Calculated properties

Formula	System	Method	Remark	Shortest bond length Ga-O [Å]	Longest bond length Ga-O [Å]	Bond length Ga-N (to the adsorbate) [Å]
clean β-Ga₂O₃(010) surface	surface Ga atom (bonded to 3 O, and to N of the adsorbate; 0.2 Å below the adsorbate-free surface's top heavy atom; one of 2 alike) beside the adsorbed product of the step Hf(NMe2)4 → Hf(NMe2)3* + NMe2*, 0.73 nm⁻² coverage	r2SCAN+rVV10	the surface is metastable, as it has a lower form; the product may have lower forms	1.77	2.00	1.96